Computed values

Formula; System; Method; Shortest bond from adsorbate F to surface Ru [angstrom]; Largest Si-F bond length change, adsorbed minus free molecule [angstrom]
SiMe3F adsorbed on Ru(0001), with a quarter layer of O in hcp hollows (2×2); undissociated, 0.99 molecules/nm²; r2SCAN+rVV10; 2.27; 0.042